Calculated properties

Within OFR2, GaNi2Sc3(101) [#123] (12.0 Å film) (remark: doubtful: it includes the strain energy of another functional's geometry) is found to have a surface energy per unit area of 1.7 J/m^2. Within SOGGA, Cd2Hg2S5Zn(010) [#8] (4.1 Å film) (remark: doubtful: it includes the strain energy of another functional's geometry) is found to have a surface energy per unit area of 0.3 J/m^2. Within r2SCAN+SOC, the (100) surface of LaPt2B2C [I4/mmm] (3.8 Å film) (remark: doubtful: it includes the strain energy of another functional's geometry) is found to have a surface energy per unit area of 1.7 J/m^2. Within GGA-PBEsol, GeInLa2(010) [#38] (9.2 Å film) is found to have a surface energy per unit area of 1.1 J/m^2. AlPt5(10-10) [#189] (4.1 Å film) was studied in WC (remark: doubtful: it includes the strain energy of another functional's geometry), where its surface energy per unit area equals 2.5 J/m^2. Within SCAN+rVV10, Cs3FH2(001) [#71] (6.5 Å film) (remark: doubtful: it includes the strain energy of another functional's geometry) is found to have a surface energy per unit area of 0.3 J/m^2. Within r2SCAN+SOC, Ir5Ta(100) [#65] (3.9 Å film) (remark: doubtful: it includes the strain energy of another functional's geometry) is found to have a surface energy per unit area of 3.2 J/m^2. InSc2Se(11-20) [#194] (3.6 Å film) was studied in GGA-PBEsol, where its surface energy per unit area equals 1.1 J/m^2. BaMg2S3(010) [#71] (12.9 Å film) was studied in GGA-PBEsol, where its surface energy per unit area equals 0.5 J/m^2. GeIn2STe2(110) [#107] (11.8 Å film) was studied in vdW-DF2 (remark: doubtful: it includes the strain energy of another functional's geometry), where its surface energy per unit area equals 0.1 J/m^2. Within DFT-LDA, Al6NiRu3(010) [#38] (8.6 Å film) (remark: doubtful: it includes the strain energy of another functional's geometry) is found to have a surface energy per unit area of 2.2 J/m^2. Ru3Ti2Y(110) [#123] (4.4 Å film) was studied in MACE-MPA-0 (machine-learned potential), where its surface energy per unit area equals 1.7 J/m^2. Within vdW-DF-cx, Bi2PSn4(10-11) [#166] (7.4 Å film) is found to have a surface energy per unit area of 0.5 J/m^2. The (010) surface of La5YAs6 [C2/m] (19.3 Å film) was studied in GGA-PBEsol, where its surface energy per unit area equals 1.2 J/m^2. Within GGA-PBEsol, Co4Ni(001) [#71] (12.2 Å film) is found to have a surface energy per unit area of 3.0 J/m^2. Within r2SCAN+D4, AsGa3InP3(11-20) [#160] (7.9 Å film) is found to have a surface energy per unit area of 0.8 J/m^2. BaClNSr(11-20) [#160] (3.9 Å film) was studied in optB88-vdW (remark: doubtful: it includes the strain energy of another functional's geometry), where its surface energy per unit area equals 0.5 J/m^2. Within r2SCAN meta-GGA, BNi(001) [#63] (8.9 Å film) is found to have a surface energy per unit area of 2.7 J/m^2. The (100) surface of HfAu5 [Cmmm] (13.0 Å film) was studied in r2SCAN+D3(BJ), where its surface energy per unit area equals 1.5 J/m^2. Within HSE06 hybrid DFT, Au3In2Pt(100) [#12] (6.3 Å film) (remark: doubtful: it includes the strain energy of another functional's geometry) is found to have a surface energy per unit area of 0.9 J/m^2. AuCdRbS2(001) [#54] (10.4 Å film) was studied in r2SCAN meta-GGA, where its surface energy per unit area equals 0.6 J/m^2. Within WC, KSe3Tl(110) [#36] (18.0 Å film) (remark: doubtful: it includes the strain energy of another functional's geometry) is found to have a surface energy per unit area of 0.2 J/m^2. Within HSE06 hybrid DFT, Hf2S3(11-20) [#148] (12.1 Å film) (remark: doubtful: it includes the strain energy of another functional's geometry) is found to have a surface energy per unit area of 0.8 J/m^2. In2PdSc(110) [#12] (11.2 Å film) was studied in r2SCAN meta-GGA, where its surface energy per unit area equals 1.1 J/m^2.